formula & system & method & remark & result \\
\hline
near-interfacial O_i defect in an a-SiO₂/a-InGaZnO₄ stack & 1.7 Å into the amorphous InGaZnO4 from interface 2, bonded to 1 O at charge +2, bonded to 1 Ga + 1 In + 1 Zn at charge -2 & TASK & one site in one model; not converged with the cell's size; the same calculation in HSE06 missed its lab check & transition level above valence band of amorphous InGaZnO4 (0/-2) 1.03 eV \\
O vacancy next to 2 substitutional N on 2 neighboring O sites, near the interface of amorphous Al₂O₃ on amorphous InGaZnO₄ & 5.1 Å into the amorphous Al2O3 from interface 1 & TASK & one site in one model; includes a wider rearrangement of the stack; the same calculation in HSE06 missed its lab check & transition level above valence band of amorphous InGaZnO4 (+3/+2) 1.01 eV \\